| crystal | system | method | remark | E − E_polar [meV per 4-atom cell] |
|---|---|---|---|---|
| SnS-type monolayer of PbGeSe2 (Ge and Se above, Pb and Se below) | PE phase, fixed FE cell | GGA-PBEsol | not checked against measurements | 94.60 |
| 1L-SnSe in the SnS-type phase | at +4% strain along the zigzag axis with the other axis held, in a form that is relaxed from a start with the two planes slid opposite ways, and the metals close together between the chalcogens, on the polar form's lattice | GGA-PBEsol | not checked against measurements; the gap closes, so it's sensitive to the k-mesh; the polar form is unstable | 378.67 |